Calculated properties

transition-state theory on r²SCAN+rVV10 gives Mo/Ru(0001) (single Mo adatom, 0.25 ML N) (remark: not checked against measurements; the slab's magnetism may be an artefact; the added element's arrangement is assumed; the prefactor is assumed, and may be tenfold off) a single-path hopping rate in the most favorable direction at 25 °C of 210 s⁻¹, a single-path hopping rate in the most favorable direction at 100 °C of 33000 s⁻¹, a single-path hopping rate in the most favorable direction at 250 °C of 1.2e+07 s⁻¹ and a single-path hopping rate in the most favorable direction at 400 °C of 3.2e+08 s⁻¹.

transition-state theory on r²SCAN+rVV10 predicts that an isolated K adatom on Cu(100) (remark: this method missed its lab check on barriers; only a scale, as the barrier is under 3 kT) has a single-path hopping rate in the most favorable direction at 25 °C of 3e+11 s⁻¹, a single-path hopping rate in the most favorable direction at 100 °C of 3.8e+11 s⁻¹, a single-path hopping rate in the most favorable direction at 250 °C of 5.1e+11 s⁻¹ and a single-path hopping rate in the most favorable direction at 400 °C of 6e+11 s⁻¹.